DFT results

At the hybrid DFT (HSE06) level, Lu₂CI₂ in P-3m1, #164 shows a calculated E_gap of 1.1 eV.
According to hybrid DFT (HSE06), Sr₄InBi in Pmmn, #59 has a calculated E_gap of 0.0 eV.
According to hybrid DFT (HSE06), PrHBr₂ in R3m, #160 (remark: 4f levels left out) has a calculated E_gap of 4.6 eV.
At the hybrid DFT (HSE06) level, Cs₃NdPm₂Te₆ in C2/m, #12 (remark: 4f levels left out) shows a calculated E_gap of 1.9 eV.
According to hybrid DFT (HSE06), K₃InSe₃ in C2/m, #12 has a calculated E_gap of 2.9 eV.
At the DFT (r2SCAN) level, NiRh₆Ga in C2/m, #12 shows a calculated E_gap of 0.0 eV.
In the lab, Al2Te3 (phase not stated) shows a band gap of 2.5 eV. According to hybrid DFT (HSE06), dialuminum tritelluride (Al₂Te₃) in R3, #146 has a calculated E_gap of 1.4 eV.
At the DFT (r2SCAN) level, Ca₃CuZn₃ in C2/m, #12 shows a calculated E_gap of 0.0 eV.